DFT results

Within DFT-PBE, Sc3InN4 [I4/mmm] is found to have a calculated Eg (direct) of 0.727 eV.